First-principles data

According to r2SCAN+rVV10, Fm-3m NdSe(100) on R-3m RbLuSe2(0001) has a smallest cross-interface atomic separation of 3.52 angstrom and a dipole-induced potential shift at the interface of 0.986 eV. According to r2SCAN+rVV10, monoclinic CuAl (001) on top of monoclinic Ga$_4$GeO$_8$ (001) (remark: this method failed a lab check: work of separation) has an ideal work of separation (W$_{sep}$) of 1.90 J m-2. At the r²SCAN level, aluminum containing dissolved nickel at 800 kelvin shows a GB segregation free energy of -0.639 eV, an E$_{seg}$ at the most stable site of -0.988 eV and a solute misfit volume of -9.05 Å³. At the r2SCAN with HSE06 band edges level, HfTi/amorphous Al$_2$O$_3$ (remark: a learned potential made the glass; doubtful) shows a Schottky barrier height for holes of 4.58 eV. According to r²SCAN, Sn$_2$NiLi$_2$ (space group I4$_1$/amd) has a computed bandgap energy of 0.00 eV. At the r2SCAN+rVV10 level, zircon-type HfSiO$_4$ (110) on top of rock-salt MgO (100) shows an ideal work of separation (W$_{sep}$) of 0.877 J m-2, a smallest cross-interface atomic separation of 2.08 angstrom and a dipole-induced potential shift at the interface of 1.27 eV. At the r2SCAN+rVV10 level, I4/mmm MoSi2(101) on P6/mmm LaCu2(10-11) shows an ideal work of separation (W$_{sep}$) of 2.80 J m-2, a smallest cross-interface atomic separation of 2.30 angstrom and a CPD of 1.96 eV. According to r2SCAN+rVV10, the TiN (001)–CaF$_2$ (111) interface (remark: this method failed a lab check: a work of adhesion's change between two substrates) has a separation work of 0.460 J m-2, a work of adhesion W$_{ad}$ (at most 2γ_metal) of 0.459 J m-2 and a contact angle θ of 138 °. According to r2SCAN+rVV10 with HSE06 band edges, the δ-NbN (100)/ε-ZnO$_2$H$_2$ (001) interface (remark: this method failed a lab check: a barrier's change between two metals on one substrate) has a Schottky barrier height for electrons of 0.871 eV and a Schottky barrier height for holes of 4.05 eV. At the r2SCAN+rVV10 with HSE06 band edges level, the hexagonal TaS$_2$ (0001)/rhombohedral La$_4$Ti$_3$O$_{12}$ (0001) interface (remark: this method failed a lab check: a barrier's change between two metals on one substrate) shows a Schottky barrier height for electrons of 3.72 eV and a Schottky barrier height for holes of 0.771 eV. According to r2SCAN+rVV10, cubic Nb$_3$Ge (110) on top of tetragonal AlInAs$_2$ (100) [zincblende (110)] (remark: this method failed a lab check: work of separation) has an ideal work of separation (W$_{sep}$) of 3.05 J m-2. At the r2SCAN+rVV10 with HSE06 band edges level, the cubic CdTe (110)/tetragonal CuGaS$_2$ (110) heterojunction shows a ΔE$_v$ (CdTe relative to CuGaS$_2$) of 0.226 eV and a ΔE$_c$ (CdTe relative to CuGaS$_2$) of -0.666 eV. At the r2SCAN+rVV10 level, hexagonal Pm (0001) on top of cubic SiC$_2$N$_4$ (111) shows a smallest cross-interface atomic separation of 2.29 angstrom. According to r2SCAN+rVV10, tetragonal InGaP$_2$ (100) [zincblende (110)] on top of tetragonal Sr$_4$P$_2$O (001) has an ideal work of separation (W$_{sep}$) of 0.819 J m-2, a smallest cross-interface atomic separation of 2.59 angstrom and a dipole-induced potential shift at the interface of 1.51 eV. According to r²SCAN, Ruddlesden-Popper ZrBa$_2$O$_4$ (space group I4/mmm) has a computed smallest direct band-gap energy E$_g$,dir of 3.76 eV. According to r2SCAN+rVV10, Ruddlesden-Popper Ba$_2$ZrS$_4$ (001) on top of cubic RbBr (100) has an ideal work of separation (W$_{sep}$) of 0.554 J m-2, a smallest cross-interface atomic separation of 3.17 angstrom and a dipole-induced potential shift at the interface of 0.628 eV. According to r2SCAN+rVV10 with HSE06 band edges, the orthorhombic BaTiO$_3$ (100)/cubic KHgF$_3$ (100) heterojunction has a ΔE$_v$ (BaTiO$_3$ relative to KHgF$_3$) of -0.120 eV and a ΔE$_c$ (BaTiO$_3$ relative to KHgF$_3$) of 1.23 eV. At the r2SCAN+rVV10 level, tetragonal Cu$_2$CdSnS$_4$ (001) on top of cubic Si (110), coincidence cell 2 shows an ideal work of separation (W$_{sep}$) of 1.30 J m-2, a smallest cross-interface atomic separation of 2.14 angstrom and a dipole-induced potential shift at the interface of 0.0349 eV. According to r2SCAN+rVV10, Ir(111) on LaPO4(001) (monazite structure) (remark: this method failed a lab check: a work of adhesion's change between two substrates) has a separation work of 0.930 J m-2, a work of adhesion W$_{ad}$ (at most 2γ_metal) of 0.926 J m-2 and a contact angle θ of 133 °. At the r2SCAN+rVV10 level, bcc V (100) on top of rocksaline MgMoN$_2$ (10$\bar{1}$2) (remark: this method failed a lab check: work of separation) shows an ideal work of separation (W$_{sep}$) of 5.33 J m-2. According to r2SCAN+rVV10, the Ta (110)–Sr-terminated SrHfO$_3$ (010) interface (remark: this method failed a lab check: a work of adhesion's change between two substrates) has a separation work of 1.38 J m-2, a work of adhesion W$_{ad}$ (at most 2γ_metal) of 1.38 J m-2 and a contact angle θ of 121 °. According to r2SCAN+rVV10 with HSE06 band edges, Cmcm ZrSi2(010) on P-4m2 AlInAs2(001) [zincblende (100)] (remark: this method failed a lab check: a barrier's change between two metals on one substrate) has a Schottky barrier height for electrons of 0.559 eV and a Schottky barrier height for holes of 0.839 eV. At the HSE06+SOC level, an In$_{0.9375}$Ga$_{0.0625}$As$_{0.6875}$P$_{0.3125}$/In$_{0.6875}$Ga$_{0.3125}$As$_{0.6875}$P$_{0.3125}$ heterostructure, coherently strained to (001)-oriented InP shows a ΔE$_c$ (In$_{0.6875}$Ga$_{0.3125}$As$_{0.6875}$P$_{0.3125}$ relative to In$_{0.9375}$Ga$_{0.0625}$As$_{0.6875}$P$_{0.3125}$) of 0.0578 eV, a ΔE$_v$ (In$_{0.9375}$Ga$_{0.0625}$As$_{0.6875}$P$_{0.3125}$ relative to In$_{0.6875}$Ga$_{0.3125}$As$_{0.6875}$P$_{0.3125}$) of 0.0812 eV, a computed band gap E$_g$ of In$_{0.9375}$Ga$_{0.0625}$As$_{0.6875}$P$_{0.3125}$ of 0.653 eV and a computed band gap E$_g$ of In$_{0.6875}$Ga$_{0.3125}$As$_{0.6875}$P$_{0.3125}$ of 0.792 eV. According to HSE06+SOC, a GaSb/In$_{0.8125}$Ga$_{0.1875}$As$_{0.375}$Sb$_{0.625}$ heterostructure, coherently strained to (001)-oriented In$_{0.3125}$Ga$_{0.6875}$Sb (remark: a layer has next to no gap) has a ΔE$_c$ (In$_{0.8125}$Ga$_{0.1875}$As$_{0.375}$Sb$_{0.625}$ relative to GaSb) of -0.458 eV, a ΔE$_v$ (GaSb relative to In$_{0.8125}$Ga$_{0.1875}$As$_{0.375}$Sb$_{0.625}$) of 0.182 eV, a computed band gap E$_g$ of GaSb of 0.296 eV and a computed band gap E$_g$ of In$_{0.8125}$Ga$_{0.1875}$As$_{0.375}$Sb$_{0.625}$ of 0.0198 eV. At the r2SCAN+rVV10 with HSE06 band edges level, the 1L α-In$_2$Se$_3$ (octahedral In down)/Ru (0001) interface (remark: the sheet didn't stay whole; this method failed a lab check: a barrier's change between two contacts, against spectra) shows a Schottky barrier height for electrons of -0.319 eV and a Schottky barrier height for holes of 1.86 eV. According to r2SCAN+rVV10, P4/mmm Ca3BN3(110) on P2/c YTaO4(001) has an ideal work of separation (W$_{sep}$) of 1.28 J m-2, a smallest cross-interface atomic separation of 2.00 angstrom and a dipole-induced potential shift at the interface of -1.80 eV. According to r2SCAN+rVV10, hexagonal NbAu$_2$ (10$\bar{1}$0) on top of tetragonal Sr$_3$SiO$_5$ (110), coincidence cell 2 has a smallest cross-interface atomic separation of 1.89 angstrom and a dipole-induced potential shift at the interface of 2.52 eV. At the HSE06+SOC level, a GaSb/Ga$_{0.875}$Al$_{0.125}$Sb heterostructure, coherently strained to (110)-oriented GaSb shows a ΔE$_c$ (Ga0.875Al0.125Sb relative to GaSb) of 0.0697 eV, a ΔE$_v$ (GaSb relative to Ga0.875Al0.125Sb) of 0.0506 eV, a computed band gap E$_g$ of GaSb of 0.593 eV and a computed band gap E$_g$ of Ga0.875Al0.125Sb of 0.714 eV. According to r2SCAN+rVV10, P6/mmm LaCu2(10-11) on Fm-3m LaS(100) has an ideal work of separation (W$_{sep}$) of 1.41 J m-2, a smallest cross-interface atomic separation of 2.35 angstrom and a CPD of 1.13 eV. According to r²SCAN, AlGaCu$_2$S$_4$ (space group I$\bar{4}$) has a computed bandgap energy of 1.71 eV. At the a dielectric-dependent hybrid+SOC level, an Y$_{0.5}$La$_{0.5}$LuO$_3$/LaScO$_3$ heterostructure, coherently strained to (001)-oriented Ba$_{0.5}$Sr$_{0.5}$Zr$_{0.5}$Sn$_{0.5}$O$_3$ (remark: this method failed a lab check: barrier for electrons) shows a ΔE$_c$ (LaScO3 relative to Y0.5La0.5LuO3) of -0.748 eV. According to r2SCAN+rVV10 with HSE06 band edges, the tetragonal BiOI (001)/cubic Ge (100) heterojunction has a ΔE$_v$ (BiOI relative to Ge) of -2.72 eV and a ΔE$_c$ (BiOI relative to Ge) of -1.38 eV.